First-principles data

According to LDA, Co2PtNi [#47] has an incompressibility of 269 GPa.

At the PBEsol level, Al2STe2 [#44] shows an incompressibility of 25 GPa.

According to MACE-MPA-0 (machine-learned potential), La2Pt3Ag3 [#38] has an incompressibility of 73 GPa.

At the PET-MAD-S 1.6 (machine-learned potential) level, Pd5Al3 [#65] shows an incompressibility of 148 GPa.

According to SevenNet-0 (machine-learned potential), NbSn2 [#70] has an incompressibility of 86 GPa.

At the PBEsol level, MnPt3Ni4 [#123] (remark: not the ground state) shows an incompressibility of 214 GPa.

At the PBEsol level, MnFe2PdCo2 [P4mm] (remark: doubtful: it relaxed to a cell whose proportions differ from the given one's by over 8%) shows an incompressibility of 194 GPa.

At the PET-OMat-S (machine-learned potential) level, Sc2Rh4ZnIn [#166] shows an incompressibility of 145 GPa.